Q: What does r²SCAN+D3(BJ)-ATM give for hexagonal V2ScB6 (P6/mmm)?
A: The E_form is -0.84 eV atom⁻¹.

Task: estimate the SCAN+rVV10 result for hexagonal In3RhIr2Mg3 (P-62m) (remark: doubtful: it includes the strain energy of another functional's geometry).
Answer: E_form -0.39 eV atom⁻¹

Task: estimate the r²SCAN result for triclinic Rb2TeSeS4 (P1).
Answer: E_form -0.62 eV atom⁻¹

Task: estimate the RPA@r²SCAN result for orthorhombic ordered Si0.75Ge0.25C (Amm2).
Answer: E_form -0.08 eV atom⁻¹

Task: estimate the SCAN+rVV10 result for trigonal Os2SrO6 (P-31m) (remark: doubtful: it includes the strain energy of another functional's geometry).
Answer: E_form -1.57 eV atom⁻¹

Q: What does MACE-MPA-0 (machine-learned potential) give for orthorhombic AgPt3O6 (Cmmm)?
A: The E_form is -0.59 eV atom⁻¹.

Q: What does GGA-PBEsol give for monoclinic Ga7Zr3 (C2/m)?
A: The E_form is -0.59 eV atom⁻¹.

Q: What does HSE give for monoclinic Ti4SiGeW2C8 (Cm) (remark: doubtful: it includes the strain energy of another functional's geometry)?
A: The E_form is 0.05 eV atom⁻¹.